DFT results

We ran SevenNet-0 (machine-learned potential) on Cs3H2F (space group Cmmm) and found that its G_VRH is 4.09 GPa, its polycrystalline Young's modulus (Hill) is 10.34 GPa, its highest Γ-point phonon frequency of the simulation cell is 560.5 cm⁻¹, its relative energy vs. I4/mmm ordering is 9.132 meV atom⁻¹, its VRH Poisson's ratio is 0.263 and its speed of sound (longitudinal, polycrystalline) is 1.873 km/s.

When hexagonal calcium palladium antimonide CaPdSb (space group #194) is calculated with PET-OMat-S (machine-learned potential), the G_VRH is 17.64 GPa, the polycrystalline Young's modulus (Hill) is 47.40 GPa, the elastic stiffness constant C11 is 120.5 GPa, the elastic stiffness constant C12 is 83.74 GPa, the elastic stiffness constant C13 is 39.27 GPa and the elastic stiffness constant C33 is 34.79 GPa.

When rhombohedral Sr2NaO2I (space group #166) is calculated with SevenNet-l3i5 (machine-learned potential), the G_VRH is 12.34 GPa, the polycrystalline Young's modulus (Hill) is 33.43 GPa, the elastic stiffness constant C11 is 70.12 GPa, the elastic stiffness constant C12 is 29.88 GPa, the elastic stiffness constant C13 is 16.46 GPa and the elastic stiffness constant C33 is 78.38 GPa.

We ran DFT (PBEsol) on monoclinic calcium aluminum phosphide Ca3Al2P4 (space group #15) and found that its G_VRH is 37.24 GPa, its polycrystalline Young's modulus (Hill) is 92.84 GPa, its VRH Poisson's ratio is 0.246, its speed of sound (longitudinal, polycrystalline) is 6.615 km/s and its polycrystalline transverse sound velocity is 3.837 km/s.